r2SCAN gives Zn incorporated on the Cu sublattice in KNaCuAs [P2_1/m] (on 1 of 8 sublattice sites) a substitution energy of 0.53 eV.
PBEsol gives Ti incorporated on the Sc sublattice (site 1 of 3) in MgSc3Pt2 [Pmc2_1] (on 1 of 12 sublattice sites) a substitution energy of 0.79 eV.
PBEsol gives K incorporated on the Cs sublattice in CsRbZn2P2 [P-3m1] (on 1 of 4 sublattice sites) a substitution energy of 0.07 eV.
SCAN+rVV10 predicts that Te incorporated on the S sublattice in Ag2HgSiSSe3 [Cm] (on 1 of 4 sublattice sites) (remark: doubtful: it includes the strain energy of another functional's geometry) has a substitution energy of 0.93 eV.
MACE-MPA-0 (machine-learned potential) predicts that In incorporated on the Mo sublattice in Mo3S4 [R-3] (on 1 of 12 sublattice sites) has a substitution energy of 1.78 eV.
r2SCAN+rVV10 predicts that Cu incorporated on the Ge sublattice in chalcopyrite MgGeAs2 (on 1 of 10 sublattice sites) has a substitution energy of 2.25 eV.
r2SCAN predicts that Li incorporated on the Pd sublattice (next to 3 Cd and 6 La) in LaPdCd [P31m] (on 1 of 9 sublattice sites) has a substitution energy of 1.89 eV.
r2SCAN+SOC predicts that Zr incorporated on the Hf sublattice in hexagonal HfB2 (on 1 of 8 sublattice sites) has a substitution energy of 0.02 eV.
vdW-DF-cx predicts that Sb substituting for Ge (next to 4 Ir and 2 Pt) in Ir3PtGe4 [Pm] (1 in 16) (remark: doubtful: it includes the strain energy of another functional's geometry) has a substitution energy of 0.37 eV.
HSE06 gives Cd incorporated on the Cu sublattice in Sc4AgCu2Zn [R-3m] (on 1 of 8 sublattice sites) a substitution energy of -0.07 eV.
r2SCAN gives Ga incorporated on the Mg sublattice in Mg2AgInS4 [I-42m] (on 1 of 10 sublattice sites) a substitution energy of 2.97 eV.
BEEF-vdW predicts that Nb incorporated on the Mo sublattice (site 2 of 4) in TiMo7 [P4/mmm] (on 1 of 28 sublattice sites) has a substitution energy of -0.10 eV.
MS-B86bl gives Y substituting for Lu in Ba2LuWO6 [Fm-3m] (1 in 4) (remark: doubtful: it includes the strain energy of another functional's geometry) a substitution energy of -0.17 eV.
HSE06 gives Se incorporated on the As sublattice in FrRb2Ag3As2 [R-3m] (on 1 of 8 sublattice sites) (remark: doubtful: it includes the strain energy of another functional's geometry) a substitution energy of 0.09 eV.
SevenNet-0 (machine-learned potential) predicts that As incorporated on the Si sublattice in Ta4SiSe8 [F-43m] (on 1 of 4 sublattice sites) has a substitution energy of 0.72 eV.
MS0 predicts that Ta incorporated on the Zr sublattice in ZrPd2Cu [Pmmn] (on 1 of 8 sublattice sites) (remark: doubtful: it includes the strain energy of another functional's geometry) has a substitution energy of 1.14 eV.